Simulation summary

| Compound | Symmetry | Theory | Result |
|---|---|---|---|
| Sr₂Ag₃US₆ | C2/m | r2SCAN meta-GGA | energy separation to the next valence band of the same spin 0.02 eV |
| NaBiNiO4 | Imma | r²SCAN+U | energy separation to the next valence band of the same spin 0.27 eV |
| manganese selenite | Pnma | r²SCAN+U | energy separation to the next valence band of the same spin 0.00 eV |
| Fe₂ZrO₅ | Cmcm | r²SCAN+U | energy separation to the next valence band of the same spin 0.00 eV |
| TaVO₄ | P2₁/c | r²SCAN+U | energy separation to the next valence band of the same spin 0.00 eV |
| KFePaO₅ | C2/c | r²SCAN+U | energy separation to the next valence band of the same spin 0.06 eV |
| Rb₂KMn₃Br₉ | R-3m | r²SCAN+U+rVV10 | energy separation to the next valence band of the same spin 0.00 eV |
| Li₂ReCl₆ | R-3 | r²SCAN+rVV10 | energy separation to the next valence band of the same spin 0.09 eV |
| LaCeCu₂O₂Se₂ | P4mm | r2SCAN meta-GGA | energy separation to the next valence band of the same spin 0.00 eV; ΔE to VB top of opposite spin 0.96 eV |
| Rb₃NaOs₂O₈ | P-3m1 | r2SCAN meta-GGA | energy separation to the next valence band of the same spin 0.00 eV |
| Sr₆ZnRu₂O₁₂ | C2/m | r2SCAN meta-GGA | energy separation to the next valence band of the same spin 0.00 eV |
| manganese(II) fluoride | Fm-3m | r²SCAN+U | energy separation to the next valence band of the same spin 0.08 eV |
| Sr₂CdRhO₆ | P2₁/c | r2SCAN meta-GGA | energy separation to the next valence band of the same spin 0.00 eV |
| CaV₂O₄ | P2₁/m | r²SCAN+U | energy separation to the next valence band of the same spin 0.00 eV |
| Rb₂Ag₂PuS₄ | C2/m | r²SCAN+rVV10 | energy separation to the next valence band of the same spin 0.00 eV |
| Ba₃CeNp₂O₉ | P-3m1 | r2SCAN meta-GGA | energy separation to the next valence band of the same spin 0.01 eV |
| Gd₂TeSe₂ | Immm | r²SCAN+rVV10 | energy separation to the next valence band of the same spin 0.00 eV |
| Fe2SnBr8 | C2/m | r²SCAN+U+rVV10 | energy separation to the next valence band of the same spin 0.71 eV |
| KLiFeCl₅ | C2/c | r²SCAN+U+rVV10 | energy separation to the next valence band of the same spin 0.00 eV |
| EuAsO₂I | P2₁/m | r2SCAN meta-GGA | energy separation to the next valence band of the same spin 0.00 eV; ΔE to VB top of opposite spin 2.76 eV |
| CeAsO₃ | P2₁/c | r²SCAN+U | energy separation to the next valence band of the same spin 0.00 eV; ΔE to VB top of opposite spin 1.49 eV |
| Fe3Cr2P6TeO24 | R3 | r²SCAN+U | energy separation to the next valence band of the same spin 1.54 eV; ΔE to VB top of opposite spin 1.56 eV |
| RuOF₂ | P2₁/c | r2SCAN meta-GGA | energy separation to the next valence band of the same spin 0.00 eV |
| CmBrCl₂ | Pm | r²SCAN+rVV10 | energy separation to the next valence band of the same spin 0.01 eV |
| YMnAlS₄ | Imma | r2SCAN meta-GGA | energy separation to the next valence band of the same spin 0.00 eV |
| Na₂Ni(SeO₄)₂·2H₂O | P-1 | r²SCAN+U | energy separation to the next valence band of the same spin 0.00 eV |
| Ag₂MnSnS₄ | I-4 | r2SCAN meta-GGA | energy separation to the next valence band of the same spin 0.00 eV |
| ZnGaCrO4 | Imma | r²SCAN+U | energy separation to the next valence band of the same spin 0.00 eV |
| Ba2AgPuO6 | C2/m | r2SCAN meta-GGA | energy separation to the next valence band of the same spin 0.04 eV |
| gadolinium oxyorthosilicate | C2/c | r2SCAN meta-GGA | energy separation to the next valence band of the same spin 0.07 eV |
| CaIr₂O₆ | P-31m | r2SCAN meta-GGA | energy separation to the next valence band of the same spin 0.00 eV |
| YI₂ | R3m | r²SCAN+rVV10 | energy separation to the next valence band of the same spin 0.16 eV |